Computed values

AM05 predicts that rhombohedral Ge₅S₃Se₂ (#166) (remark: doubtful: it includes the strain energy of another functional's geometry) has an energy of formation of -0.19 eV per atom.
DFT (r2SCAN) predicts that monoclinic Cs₂LaBiTe₄ (#10) has an energy of formation of -1.25 eV per atom.
DFT (LDA) gives tetragonal W₃Si₂ (#127) an energy of formation of -0.03 eV per atom.
DFT (PBEsol) predicts that ScCo2Pb (Fm-3m) has an energy of formation of -0.13 eV per atom.
hybrid DFT (HSE06) gives rhombohedral Ir₃SnPb₂ (#155) an energy of formation of 0.00 eV per atom.
MACE-MPA-0 (machine-learned potential) gives CdZnSSe (R3m) an energy of formation of -0.67 eV per atom.
hybrid DFT (HSE06) predicts that trigonal GaAl₂PN₂ (#156) (remark: doubtful: it includes the strain energy of another functional's geometry) has an energy of formation of -0.79 eV per atom.
r2SCAN+SOC gives hexagonal BaAu (#194) an energy of formation of -0.68 eV per atom.